Compound  Symmetry  System  Functional  Result
Rb2TeO4  C2/m, #12  -  DFT-r2SCAN  shear modulus 9 GPa; Young's modulus 26 GPa
ZrAgKTe2S  P2_1/m, #11  elements: metals  r2SCAN+rVV10  energy of the cheapest swap of two unlike atoms 1.94 eV
AcI3  P6_3/m, #176  -  r2SCAN+rVV10  bulk modulus 25 GPa
In2Pd9Ta(112) surface  P4/mmm, #123  -  DFT-r2SCAN  surface energy 1.67 J/m2
thortveitite (Sc2Si2O7)  -  (111) surface  DFT-r2SCAN  surface energy 1.25 J/m2
TcTiSi(10-10) surface  P-62m, #189  -  DFT (LDA)  surface energy 3.15 J/m2
Nb2GeB3  Cmcm, #63  -  DFT-r2SCAN  net magnetic moment 0.00 μB/atom
Ba3Si2Te6(01-12) surface  R-3c, #167  -  DFT-r2SCAN  surface energy 0.25 J/m2
GaCoPt2  P2/m, #10  -  DFT-r2SCAN  density 15.36 g/cm³; cohesive energy 5.12 eV/atom; states at Fermi level 0.423 per eV per atom
Er3O3SeCl  P4/nmm, #129  -  vdW-DF-cx  density 8.37 g/cm³; energy above competing phases 29 meV/atom
HfC2N4(001) surface  Pbcn, #60  -  DFT-r2SCAN  ionization energy 6.30 eV
KPb2Cl5  P21/c  -  DFT-r2SCAN  net magnetic moment 0.00 μB/atom
PbAs2O6  P-31m, #162  -  HSE06 with spin-orbit coupling where it matters, at 300 K  density-of-states mass of the electrons in HSE06 0.37 mₑ
Ca5K2S2  P-3m1, #164  -  r2SCAN+rVV10  formation energy -1.01 eV/atom
Gd2Si2O7  P21/c  site: Gd2  a calculation of Ce³⁺'s light (r2SCAN+U ΔSCF and a learned potential's force constants)  width of each of Ce³⁺'s two emission bands at 300 K 270 meV
Mn8Ca3SrO16  P1, #1  -  a search for hops corrected in HSE06 (with a learned potential, which alone relaxed some or all structures)  migration barrier for Ca by vacancies along the easiest path, by HSE06 0.91 eV
TlSe-type GaInTe2  -  spin polarization neglected  DFT-r2SCAN  calculated least direct gap 0.06 eV
rhombohedral AlBiO3  R3c, #161  -  HSE06 with spin-orbit coupling  calculated band gap 3.71 eV
Pd6ZrNa  P4/mmm, #123  interstitial helium atom  DFT-r2SCAN  binding energy of one added He atom -2.04 eV; volume that one added He atom takes up 9.5 Å³; change of the cell's net moment with one He atom added 0.00 μB
Y2Co3Al9  Cmcm  elements: metals  DFT-r2SCAN  energy of the cheapest swap of two unlike atoms 1.33 eV
BeSr4Sb2Te2  Pccm, #49  -  r2SCAN+rVV10  shear modulus 25 GPa; Young's modulus 61 GPa
Ru3CsO6  P2_1/m, #11  -  DFT-r2SCAN  volume 16.6 Å³/atom
NiCo3Y2Ge4  P-4m2, #115  -  DFT-r2SCAN  density 7.36 g/cm³; energy above competing phases -8 meV/atom; cohesive energy 4.85 eV/atom; states at Fermi level 0.46 per eV per atom
Sc4Hf8Ta4C15  P2/c  -  DFT-r2SCAN  density 10.73 g/cm³; energy above competing phases 11 meV/atom; cohesive energy 7.81 eV/atom; states at Fermi level 0.20 per eV per atom